monoclinic PbSnSSe (#10) | PBEsol | theoretical bandgap energy 0.00 eV